When ordered Cs0.75K0.25Te (space group Immm, #71) is calculated with r2SCAN+rVV10 shifted to the HSE06 gap, the theoretical onset above band gap is 1.25 eV, the onset of direct absorption at 10 per μm is 3.71 eV, the direct absorption at 589 nm is 0.69 per μm and the efficiency of an ideal solar cell 0.5 μm thick by direct absorption is 11.1 %.
When P6Sr3Tm2U (space group C2/m, #12) is calculated with r2SCAN+rVV10 shifted to the HSE06 gap (remark: 4f levels left out), the theoretical onset above band gap is 0.06 eV, the onset of direct absorption at 10 per μm is 1.78 eV, the direct absorption at 589 nm is 29 per μm and the efficiency of an ideal solar cell 0.5 μm thick by direct absorption is 30.8 %.